Cd₄Te₃Se in No. 215
functional: r²SCAN with spin-orbit coupling
energy gap from the r2SCAN meta-GGA with spin-orbit interaction: 0.84 eV